{"compound": "Zr2SeTe3", "space_group": "P3m1", "method": "rev-vdW-DF2", "formation energy [eV atom⁻¹]": -0.89}
{"compound": "LuO2 (lutetium oxide)", "space_group": "P4/nmm", "method": "DFT-PBE", "remark": "doubtful: it includes the strain energy of another functional's geometry", "formation energy [eV atom⁻¹]": -2.63}
{"compound": "Cd3Hg3SeTe5", "space_group": "Cm", "method": "PET-OMat-S (machine-learned potential)", "formation energy [eV atom⁻¹]": -0.31}
{"compound": "Ba3V2O7", "space_group": "I4/mmm", "method": "DFT-PBE", "formation energy [eV atom⁻¹]": -2.67}
{"compound": "Ge3Si", "space_group": "R3m", "method": "SCAN", "remark": "doubtful: it includes the strain energy of another functional's geometry", "formation energy [eV atom⁻¹]": 0.02}
{"compound": "InB5As2Sb4", "space_group": "P3m1", "method": "DFT-r2SCAN", "formation energy [eV atom⁻¹]": 0.27}
{"compound": "TaAl2SbO8", "space_group": "P2", "method": "r²SCAN+rVV10", "remark": "doubtful: it includes the strain energy of another functional's geometry", "formation energy [eV atom⁻¹]": -2.87}
{"compound": "PbZnPAs", "space_group": "P3m1", "method": "rSCAN", "remark": "doubtful: it includes the strain energy of another functional's geometry", "formation energy [eV atom⁻¹]": -0.07}
{"compound": "PbMgSe2 (lead magnesium selenide)", "space_group": "P-6m2", "method": "DFT-PBE", "remark": "doubtful: it includes the strain energy of another functional's geometry", "formation energy [eV atom⁻¹]": -0.61}
{"compound": "Cs-Ba-Sr compound Cs2Ba3Sr3", "space_group": "R3m", "method": "DFT-PBE", "formation energy [eV atom⁻¹]": 0.15}
{"compound": "TaNb3C4", "space_group": "Pm-3m", "method": "DFT-PBEsol", "formation energy [eV atom⁻¹]": -0.68}
{"compound": "TaSiC2", "space_group": "P3m1", "method": "PET-OMat-S (machine-learned potential)", "formation energy [eV atom⁻¹]": 0.02}
{"compound": "InGaAl2S6", "space_group": "R3", "method": "MACE-MPA-0+D3(BJ) (machine-learned potential)", "formation energy [eV atom⁻¹]": -0.89}
{"compound": "CsTlCoO2 (cesium thallium cobalt oxide)", "space_group": "Cccm", "method": "PBE+U", "formation energy [eV atom⁻¹]": -1.03}
{"compound": "K2SeBr6", "space_group": "Fm-3m", "method": "DFT-PBEsol", "formation energy [eV atom⁻¹]": -1.06}
{"compound": "W-Mo-Co-Ir compound WMoCo5Ir", "space_group": "Amm2", "method": "DFT-PBEsol", "formation energy [eV atom⁻¹]": -0.15}